DFT results

We ran r²SCAN+rVV10 on OsAgNaBr6 (space group P-31c) and found that its Na-site Vzz is 0.24 ×10²¹ V/m², its EFG asymmetry parameter η at the Na site is 0.26, its magnitude of the Na quadrupole coupling constant is 0.597 MHz, its max. NQR freq. (Na) is 0.302 MHz, its Ag-site Vzz is 1.89 ×10²¹ V/m² and its EFG asymmetry parameter η at the Ag site is 0.29. We ran r²SCAN+rVV10 on La3NbSb5 (space group P63/mcm) and found that its La-site Vzz is -2.20 ×10²¹ V/m², its EFG asymmetry parameter η at the La site is 0.14, its magnitude of the La quadrupole coupling constant is 11.0 MHz, its max. NQR freq. (La) is 2.35 MHz, its Nb-site Vzz is -8.48 ×10²¹ V/m² and its EFG asymmetry parameter η at the Nb site is 0.00.